{"formula": "Al₂BaCaIn₂Te₈", "sg": "P422", "case": "under biaxial strain of -3% in the (001) plane", "xc": "HSE06 hybrid DFT", "calculated lowest direct bandgap [eV]": 1.605}